Formula	Space group	Case	Method	Remark	Result
hexagonal Gd2O3	-	cerium-for-gadolinium substitution, 1/12 substitution	DFT-PBEsol	doubtful	net spin moment of the cell 77.66 μB; largest spin moment on one atom 6.756 μB
GeO8Zr3	I-42m, No. 121	chromium-for-germanium substitution, 1/4 substitution	DFT-PBEsol	-	net spin moment of the cell 2 μB; largest spin moment on one atom 1.577 μB
Hf3Sn2S2Se8	P-3m1	neutral Se vacancy (site 4 of 4), 45-atom cell	r²SCAN+D3(BJ)	doubtful: the moment doesn't fit the electron count, so bands are partly filled on this k-mesh	net spin moment of the cell 1.526 μB; largest spin moment on one atom 0.238 μB
As2BGa	P3m1, No. 156	selenium-for-arsenic substitution (site 3 of 6), 1/24 substitution	BEEF-vdW	doubtful: the moment doesn't fit the electron count, so bands are partly filled on this k-mesh	net spin moment of the cell 0.555 μB; largest spin moment on one atom 0.056 μB
AsFO	Pna21, No. 33	neutral fluorine-site vacancy, periodic cell with 24 atoms	r²SCAN+D3(BJ)-ATM	-	net spin moment of the cell 1 μB; largest spin moment on one atom 0.201 μB
Mo2STe3	P-6m2	neutral S-on-Mo antisite (site 2 of 3), 36-atom cell	DFT-HSE06	doubtful	net spin moment of the cell 0.500 μB; largest spin moment on one atom 0.270 μB
O4Sc2Zn	Fd-3m, No. 227	indium-for-zinc substitution, 1/4 substitution	DFT (LDA)	doubtful	net spin moment of the cell 0.000 μB; largest spin moment on one atom 0.000 μB
wurtz-kesterite Li2Se4SnZn	-	lead-for-lithium substitution (site 1 of 2), 1/8 substitution	DFT (LDA)	doubtful	net spin moment of the cell 0.014 μB; largest spin moment on one atom 0.002 μB
ordered HgS0.1Se0.1Te0.8	P1, No. 1	bismuth-for-tellurium substitution (site 7 of 8), 1/16 substitution	AM05	doubtful: the moment doesn't fit the electron count, so bands are partly filled on this k-mesh	net spin moment of the cell 0.556 μB; largest spin moment on one atom 0.100 μB
chalcopyrite As2GeMg	-	tantalum-for-germanium substitution, 1/8 substitution	r²SCAN+rVV10	-	net spin moment of the cell 1 μB; largest spin moment on one atom 0.482 μB
BBaLiO3	P21/c, No. 14	lead-for-lithium substitution, 1/4 substitution	r²SCAN+rVV10	-	net spin moment of the cell 1 μB; largest spin moment on one atom 0.138 μB
pyrite-type O2Sn	-	molybdenum-for-tin substitution, Mo doping level: 25%	DFT-PBEsol	-	net spin moment of the cell 1.984 μB; largest spin moment on one atom 1.145 μB
La2NaO6Ta	R3, No. 146	nitrogen-for-oxygen substitution (site 1 of 2), 1/24 substitution	DFT-r2SCAN	-	net spin moment of the cell 1 μB; largest spin moment on one atom 0.537 μB
AgCl3Mg	R-3, No. 148	neutral silver-site vacancy, periodic cell with 40 atoms	DFT-PBEsol	-	net spin moment of the cell 1 μB; largest spin moment on one atom 0.189 μB
orthorhombic GaLaO3	Pnma, No. 62	titanium-for-lanthanum substitution, 1/8 substitution	r²SCAN+D3(BJ)-ATM	-	net spin moment of the cell 1 μB; largest spin moment on one atom 0.768 μB
cotunnite-type Cl2Eu	-	neutral native chlorine interstitial, periodic cell with 24 atoms	DFT-PBEsol	-	net spin moment of the cell 55 μB; largest spin moment on one atom 6.822 μB
LaO5TiY	P1, No. 1	neutral titanium-on-lanthanum antisite defect, periodic cell with 32 atoms	r²SCAN+rVV10	-	net spin moment of the cell 1 μB; largest spin moment on one atom 0.444 μB
F6MnNi	R-3, No. 148	tin-for-manganese substitution, 1/4 substitution	r²SCAN+rVV10	-	net spin moment of the cell 17 μB; largest spin moment on one atom 2.653 μB
Al2Ga2In3Sb7	Cm, No. 8	neutral indium-site vacancy (site 2 of 3), periodic cell with 42 atoms	DFT-PBEsol	doubtful: the moment doesn't fit the electron count, so bands are partly filled on this k-mesh	net spin moment of the cell 0.711 μB; largest spin moment on one atom 0.073 μB
As2BaNiTi	I-4m2, No. 119	neutral nickel-on-titanium antisite defect, periodic cell with 25 atoms	r²SCAN+rVV10	doubtful: the moment doesn't fit the electron count, so bands are partly filled on this k-mesh	net spin moment of the cell 3.037 μB; largest spin moment on one atom 0.644 μB
F2La2OSe	R-3m, No. 166	iodine-for-selenium substitution, 1/6 substitution	DFT (LDA)	doubtful	net spin moment of the cell 0.000 μB; largest spin moment on one atom 0.000 μB
AlFe2Mn	F-43m, No. 216	neutral manganese-site vacancy, periodic cell with 32 atoms	DFT-r2SCAN	doubtful: the cell may not be fully relaxed	net spin moment of the cell 15.45 μB
Sc4Al3N7	Cm	neutral Sc vacancy (site 2 of 4), 42-atom cell	optB88-vdW	doubtful: the moment doesn't fit the electron count, so bands are partly filled on this k-mesh	net spin moment of the cell 1.179 μB; largest spin moment on one atom 0.240 μB
ordered AlAs0.125Sb0.875	P3m1, No. 156	germanium-for-aluminum substitution (site 6 of 8), 1/32 substitution	DFT (LDA)	doubtful: the moment doesn't fit the electron count, so bands are partly filled on this k-mesh	net spin moment of the cell 0.555 μB; largest spin moment on one atom 0.088 μB
C3CsN3NiS3	P21/c, No. 14	neutral nitrogen-site vacancy (site 2 of 3), periodic cell with 44 atoms	DFT-PBEsol	doubtful	net spin moment of the cell 5 μB; largest spin moment on one atom 1.420 μB
RbCaH3	Pm-3m	Y substituting for Ca, 12.5% Y	HLE17	-	net spin moment of the cell 1 μB; largest spin moment on one atom 0.404 μB
ordered FeTe1.5Se0.5	Pm, No. 6	manganese-for-iron substitution (next to 2 Se and 4 Te), 1/8 substitution	mBEEF	doubtful: the moment doesn't fit the electron count, so bands are partly filled on this k-mesh	net spin moment of the cell 6.596 μB; largest spin moment on one atom 3.111 μB
stannite Cu2SiTe4Zn	-	ruthenium-for-zinc substitution, 1/5 substitution	DFT-PBEsol	doubtful: the moment doesn't fit the electron count, so bands are partly filled on this k-mesh	net spin moment of the cell 1.231 μB; largest spin moment on one atom 0.560 μB
KNa2LaCl6	R3	neutral La-on-Na antisite (site 2 of 2), 30-atom cell	DFT-PBEsol	doubtful	net spin moment of the cell 0.001 μB; largest spin moment on one atom 0.156 μB
Lu2Si2O7	C2/m	Ta substituting for Lu, 12.5% Ta	mBEEF	-	net spin moment of the cell 2 μB; largest spin moment on one atom 1.448 μB
ordered CrSeCl0.5I0.5	Pmm2, No. 25	sulfur-for-iodine substitution, 1/4 substitution	TASK	doubtful	net spin moment of the cell 23 μB; largest spin moment on one atom 3.438 μB
P3Rb2	Fmmm, No. 69	neutral rubidium-site vacancy (10-fold site), periodic cell with 30 atoms	DFT-r2SCAN	doubtful: the moment doesn't fit the electron count, so bands are partly filled on this k-mesh	net spin moment of the cell 0.704 μB; largest spin moment on one atom 0.069 μB